First-principles data

We ran r²SCAN+rVV10 shifted to the HSE06 gap on KYSnBr6 (P-31c) and found that its onset of direct absorption at 1 per μm is 4.45 eV, its computed onset above band gap is 0.08 eV, its onset of direct absorption at 10 per μm is 4.45 eV, its direct absorption at 589 nm is 0.00 per μm and its efficiency of an ideal solar cell 0.5 μm thick by direct absorption is 0.0 %. When BaPtSeO$_6$ (P312) is calculated with r²SCAN shifted to the HSE06 gap, the onset of direct absorption at 1 per μm is 4.00 eV, the computed onset above band gap is 0.15 eV, the onset of direct absorption at 10 per μm is 4.31 eV, the direct absorption at 589 nm is 0.00 per μm and the efficiency of an ideal solar cell 0.5 μm thick by direct absorption is 0.1 %. We ran r²SCAN+U shifted to the HSE06 gap on NaFeAs$_2$O$_7$ (C2) and found that its onset of direct absorption at 1 per μm is 4.23 eV, its computed onset above band gap is 0.02 eV, its onset of direct absorption at 10 per μm is 4.29 eV, its direct absorption at 589 nm is 0.00 per μm and its efficiency of an ideal solar cell 0.5 μm thick by direct absorption is 0.0 %. We ran r²SCAN shifted to the HSE06 gap on YAg(CO$_3$)$_2$ (C2/c) and found that its onset of direct absorption at 1 per μm is 5.62 eV, its computed onset above band gap is 0.66 eV, its onset of direct absorption at 10 per μm is 7.00 eV, its direct absorption at 589 nm is 0.00 per μm and its efficiency of an ideal solar cell 0.5 μm thick by direct absorption is 0.0 %.